Crystal  Space group  Case  Functional  Remark  Result
CsMnVCl6  P312  -  r2SCAN+rVV10  -  maximum local spin moment 4.523 Bohr magnetons
TaPt2Se6  P-3m1  Bi at the Ta position (Bi_Ta), 1 in every 4 substituted  rVV10  -  substitution energy 1.2 eV
AgHg2AlSe4  I-42m  Zn at the Hg position (Zn_Hg), 1 in every 8 substituted  HSE06  doubtful: it includes the strain energy of another functional's geometry  substitution energy -1.0 eV
Rh2O3(II)-type Al2O3  -  vanadium at the Al position, with 12.5% vanadium  HSE06  -  cell parameter a 7.053 angstrom; unit-cell edge length b 4.829 angstrom; c-axis length 4.969 angstrom; mean dopant-site bond length (CN = 6) 2.010 angstrom; relative change in volume per atom 2.268 %
MgRh2Al  P4/mmm  (110) surface, film thickness 4.2 Å  PBEsol+DMFT  -  max. long-lived d moment (PM state) 0.091 Bohr magnetons; maximum instantaneous local moment of a d shell 1.047 Bohr magnetons; quasi-particle mass in units of the bare band mass 1.170
Co2C  Pnnm  -  PBEsol  -  average DOS within approximately ±0.2 eV of the Fermi level 0.933 states/eV per atom
TaZn3  P63/mmc  (0001) surface, 6.7 Å film  PBEsol  -  calculated band-gap energy 0.0 eV
Y4ZnGa3  Imm2  (010) surface, film thickness 10.7 Å  PBEsol  -  average DOS within approximately ±0.2 eV of the Fermi level 1.052 states/eV per atom
La3Ir7Pt2  C2/m  Hf at the La position (Hf_La) (16-fold site), 1 in every 9 substituted  r2SCAN+SOC  doubtful: it includes the strain energy of another functional's geometry  substitution energy 0.2 eV
Sc4HfNi5  P4/mmm  (101) surface, 9.2 Å film  r2SCAN  -  surface energy 2.0 J m-2
MgZr3Rh4  R-3m  (11-20) surface, film thickness 9.1 Å  SevenNet-l3i5 (machine-learned potential)  -  surface energy 1.1 J m-2
ordered In0.875Ga0.125P  Fmm2  -  r2SCAN  -  cell parameter a 8.276 angstrom; unit-cell edge length b 16.55 angstrom; c-axis length 11.68 angstrom